{"compound": "Sc₂HgTl intermetallic", "space_group": "Fm-3m, #225", "method": "DFT (r2SCAN)", "CIELAB lightness L*": 77, "redness (a*)": -1, "CIE 1976 b* coordinate": -2, "C*ab": 2}
{"compound": "neptunium osmium silicide (NpOs₂Si₂)", "space_group": "I4/mmm, #139", "method": "DFT (r2SCAN)", "CIELAB lightness L*": 72, "redness (a*)": 0.00, "CIE 1976 b* coordinate": 1, "C*ab": 2}
{"compound": "lanthanum aluminum germanide (La₃Al₄Ge₆)", "space_group": "P-3m1, #164", "method": "DFT (r2SCAN)", "CIELAB lightness L*": 73, "redness (a*)": -1, "CIE 1976 b* coordinate": -2, "C*ab": 2}
{"compound": "Au₅Ge₂Bi₂", "space_group": "C2/m, #12", "method": "DFT (r2SCAN)", "CIELAB lightness L*": 84, "redness (a*)": 0.00, "CIE 1976 b* coordinate": 1, "C*ab": 1}
{"compound": "SrIrSn₂ intermetallic", "space_group": "P2₁/m, #11", "method": "DFT (r2SCAN)", "CIELAB lightness L*": 73, "redness (a*)": 3, "CIE 1976 b* coordinate": 10, "C*ab": 11}
{"compound": "Ag2Zn3", "space_group": "Immm", "method": "DFT (r2SCAN)", "CIELAB lightness L*": 92, "redness (a*)": 1, "CIE 1976 b* coordinate": 3, "C*ab": 3}
{"compound": "Pd8SbAs2", "space_group": "C2/m", "method": "DFT (r2SCAN)", "CIELAB lightness L*": 77, "redness (a*)": -1, "CIE 1976 b* coordinate": 8, "C*ab": 8}
{"compound": "LaMg2", "space_group": "P63/mmc", "method": "DFT (r2SCAN)", "CIELAB lightness L*": 86, "redness (a*)": -1, "CIE 1976 b* coordinate": 6, "C*ab": 6}
{"compound": "HfZrPt intermetallic", "space_group": "P4/mmm, #123", "method": "DFT (r2SCAN)", "CIELAB lightness L*": 82, "redness (a*)": 1, "CIE 1976 b* coordinate": 4, "C*ab": 4}
{"compound": "LaAuAsF", "space_group": "P4/nmm, #129", "method": "DFT (r2SCAN)", "CIELAB lightness L*": 74, "redness (a*)": 2, "CIE 1976 b* coordinate": -6, "C*ab": 6}
{"compound": "Ca₃PdGa₃ intermetallic", "space_group": "C2/m, #12", "method": "DFT (r2SCAN)", "CIELAB lightness L*": 80, "redness (a*)": 1, "CIE 1976 b* coordinate": 3, "C*ab": 3}
{"compound": "LaFe2Ni3", "space_group": "P6/mmm", "method": "DFT (r2SCAN)", "CIELAB lightness L*": 81, "redness (a*)": 1, "CIE 1976 b* coordinate": -2, "C*ab": 2}